Calculated properties

1. AgAlSiSe4 (space group I-4): r2SCAN+rVV10 average electron effective mass 0.28 m0
2. Mg2Zn4Ga3 (space group P-1): r²SCAN plasma frequency 6.70 eV, √⟨v_F²⟩ 10.4 ×10⁵ m/s, figure of merit ρ0λ 12.2 ×10⁻¹⁶ Ω m², minimum plasma frequency 5.85 eV, ωp,max 7.28 eV, ρ0λ along the best axis 10.7 ×10⁻¹⁶ Ω m²
3. ScTi5Zn6 (space group #12): r²SCAN resistivity–mean free path product along the worst axis 42.5 ×10⁻¹⁶ Ω m²
4. Ca7Sb3O2 (space group #139): r²SCAN enthalpy of formation -1.8 eV atom⁻¹
5. ordered Cs0.75K0.25Se (space group #71): r2SCAN+rVV10 shifted to the HSE06 gap static refractive index n(0) 1.90, ε∞ 3.61, refractive index n (λ = 589 nm) 2.00, long-wavelength Δn 0.263, birefringence Δn at 589 nm 0.339, direct absorption onset at α = 1 μm⁻¹ 2.20 eV
6. NiB12H12 (space group #15): HSE computed minimum vertical gap between the valence and conduction bands 3.63 eV
7. NdNiB5O10 (space group #14): r2SCAN+U elastic stiffness constant C44 111 GPa, elastic stiffness constant C55 90.1 GPa, elastic stiffness constant C66 95.8 GPa, elastic stiffness constant C15 41.6 GPa, elastic stiffness constant C25 10.7 GPa, elastic stiffness constant C35 3.2 GPa
8. C16H24CoN2O14S2 (space group #2): r2SCAN+rVV10 2p-projected electron count per C site in the occupied bands 2.6, occupied C 2p band center relative to the valence band maximum -5.85 eV, 2p-projected electron count per O site in the occupied bands 4.7, occupied O 2p band center relative to the valence band maximum -5.10 eV, 3p-projected electron count per S site in the occupied bands 3.8, occupied S 3p band center relative to the valence band maximum -3.62 eV
9. Ca2SnVO6 (space group #14): HSE magnitude of the largest V magnetic moment within atomic spheres 0.80 μB
10. Zr2Ni3Sn2 (space group #160): r²SCAN density of states at the Fermi level with spin-orbit coupling 0.42 per eV per atom
11. MgICl (space group #11): r2SCAN+rVV10 shifted to the HSE06 gap direct absorption onset at α = 1 μm⁻¹ 5.05 eV, computed offset of the absorption onset above the band gap 0.38 eV, direct absorption onset at α = 10 μm⁻¹ 5.93 eV, optical absorption coefficient for vertical transitions at a wavelength of 589 nm 0.00 per μm, photovoltaic efficiency limit of a 0.5 μm film from direct optical transitions 0.0 %
12. ScZrAg (space group #63): r²SCAN imaginary dielectric function ε2 (interband only) at 0.5 eV 65, imaginary dielectric function ε2 (interband only) at 0.75 eV 41, imaginary dielectric function ε2 (interband only) at 1 eV 39, imaginary dielectric function ε2 (interband only) at 1.25 eV 33, imaginary dielectric function ε2 (interband only) at 1.5 eV 27, imaginary dielectric function ε2 (interband only) at 2 eV 19
13. Pb2CdUS6 (space group #146): r2SCAN+rVV10 6s-projected electron count per Pb site in the occupied bands 1.9, occupied Pb 6s band center relative to the valence band maximum -6.33 eV, 6p-projected electron count per Pb site in the occupied bands 1.4, 4d-projected electron count per Cd site in the occupied bands 10, occupied Cd 4d band center relative to the valence band maximum -7.76 eV, 6d-projected electron count per U site in the occupied bands 2.9
14. LaZrGe (space group I4/mmm): r²SCAN local magnetic moment on La 0.29 μB, local magnetic moment on Zr 0.52 μB, local magnetic moment on Ge -0.05 μB
15. FeTi3Sn2(PO4)6 (space group P1): r2SCAN+U average Bader volume of Fe 9.8 Å3, average Bader volume of Ti 6.8 Å3, average Bader volume of Sn 24.2 Å3, average Bader volume of P 2.8 Å3, average Bader volume of O 15.7 Å3
16. La2CuIrO6 (space group #12): r²SCAN electron DOS mass mde 5.2 m0, effective conduction band density of states (300 K) 3e+20 cm⁻³, energy offset of the next same-spin conduction band 0.38 eV, effective mass of a hole (m*h) 6.1 m0, mdh* 6.7 m0, effective density of states for holes at room temperature 4.3e+20 cm⁻³
17. CaPtAuSb2 (space group P21/m): r²SCAN real permittivity ε′ at 633 nm 0.23, Im(ε) at 633 nm 14
18. Ti2TeS2 (space group P21/m): r²SCAN density of states at the Fermi level with spin-orbit coupling 0.36 per eV per atom
19. Y2Rh2Sn (space group #71): r²SCAN nearest-neighbour spacing d(Rh–Rh) 2.65 Å, minimum Rh–Sn interatomic distance 2.71 Å, minimum Y–Rh interatomic distance 2.93 Å
20. CuZnGa3 (space group #12): r²SCAN intensity reflection coefficient at 450 nm 80 %, intensity reflection coefficient at 550 nm 78 %, intensity reflection coefficient at 633 nm 79 %, intensity reflection coefficient at 650 nm 79 %
21. Sr3Ag3Ga8 (space group Immm): r²SCAN (remark: metallic, and in good metals electrons carry most of the heat) B/G ratio 1.69, longitudinal sound velocity 4.08 km/s, shear sound velocity 2.34 km/s, average speed of sound 2.60 km/s, θD 281 K, κL,min 0.64 W/(m·K)
22. MgScSe2 (space group R-3m): r²SCAN Vzz(Mg) 0.01 ×10²¹ V/m², Vzz(Sc) -0.27 ×10²¹ V/m², scandium electric field gradient (EFG) asymmetry parameter 0.00, magnitude of CQ(Sc) 1.46 MHz, maximum scandium nuclear quadrupole resonance (NQR) frequency 0.313 MHz, Vzz(Se) 2.00 ×10²¹ V/m²
23. Sc5Ru3 (space group #193): r²SCAN 3d-projected electron count per Sc site in the occupied bands 1.8, Sc 3d-band center vs. EF (occupied states) -2.01 eV, 4d-projected electron count per Ru site in the occupied bands 7.7, Ru 4d-band center vs. EF (occupied states) -2.10 eV
24. RbHfTiN3 (space group #63): r²SCAN E above hull 15 meV/atom, cohesive energy 5.80 eV atom⁻¹, mass per unit volume 6.83 g cm⁻³, spin-orbit-corrected formation energy per atom -1.442 eV atom⁻¹